{"formula": "bare Cu(111) versus amorphous SiO2 with 4.1 OH per nm²", "case": "initial uptake of TaCl5 after the inhibitor butanethiol (100 Pa; a layer with a one-molecule gap in each cell wherever it stays), precursor at 10 Pa", "xc": "transition-state theory on rev-vdW-DF2//r²SCAN+rVV10 (no better than guessing on published processes)", "remark": "this method missed its lab check on sticking probabilities; first steps on ideal surfaces, not a film's selectivity; one patch of a glass that a learned potential made; the limits are for a further step that takes 1 s or no time; the slab has a lower form; this approach missed its lab check on selectivity", "lower limit of log10 of the uptake-rate ratio Cu(111)/SiO2 at 250 °C": -22.3, "log10(uptake rate on Cu(111) / uptake rate on SiO2) at 250 °C, upper limit": -10.7}
{"formula": "near-interfacial (V_O + H) defect in the a-Al2O3/bixbyite In2O3(001) heterostructure", "case": "1.2 Å into the a-Al2O3 from interface 1", "xc": "HSE06", "remark": "one site in one model; the passivant doesn't stay bonded at the defect; its depth differs with its charge", "net magnetic moment (spin only) in charge state +3 [Bohr magnetons]": 0.00, "shortest bond length of the H atom, to O, charge state +3 [Å]": 0.970, "IAO charge on the hydrogen atom (q = +3) [e]": 0.39}
{"formula": "the Σ21 (4-21)[11-2] symmetric tilt grain boundary in bcc Nb", "xc": "r²SCAN", "largest interstitial void radius, measured to the nearest nucleus [Å]": 2.21}
{"formula": "octafluorocyclobutane adsorbed on fluorinated α-Al2O3(0001), with 15.3 bridging F per nm²", "case": "molecular adsorption, coverage 0.73 nm⁻²", "xc": "ωB97M-V//r²SCAN+rVV10", "remark": "not checked against measurements", "adsorption energy (negative if bound) [eV]": -0.32}